[PET-OMat-S (machine-learned potential)] RuCoNi2Al4 in No. 25: volume = 12.4 A^3/atom
[vdW-DF3-opt1] Y6Zn3Si2Ge in No. 12: volume = 21.3 A^3/atom
[DFT (PBEsol)] BaRu2Ge2 in No. 70: volume = 21.0 A^3/atom
[DFT (PBEsol)] CdHg4Se3Te2 in Imm2: volume = 30.9 A^3/atom
[r2SCAN+rVV10] Al3AsSb2 in No. 119: volume = 26.9 A^3/atom
[DFT-LDA] Sb2Te2Se3 in No. 12: volume = 28.9 A^3/atom
[PET-OMat-S (machine-learned potential)] Ba4CaTe5 in No. 166: volume = 42.0 A^3/atom
[DFT (PBEsol)] In4B4P2Sb3As3 in Fmm2: volume = 21.3 A^3/atom